We ran r2SCAN on Cu5 Rh3 (R-3m, No. 166) and found that its lattice constant a is 5.235 Å and its lattice constant c is 12.65 Å.
We ran r2SCAN on cobalt substituting for lithium (8-fold site) in Li9 N1 S3 (Pm-3m, No. 221) (1 in 36) and found that its lattice constant a is 5.484 Å, its mean distance from the doped site to its nearest neighbour is 1.895 Å and its change in volume per atom is 0.006 %.